Computed values

| Crystal | Case | Functional | Highest harmonic frequency [cm⁻¹] |
|---|---|---|---|
| [Cu(CHO$_{2}$)(H$_{2}$O)$_{2}$] species in an aqueous medium | distorted T-shaped, singlet, ligand bound by 1 carboxyl O; ligand, in any protonation state: formate | B3LYP-D4/C-PCM with no outer waters | 3817 |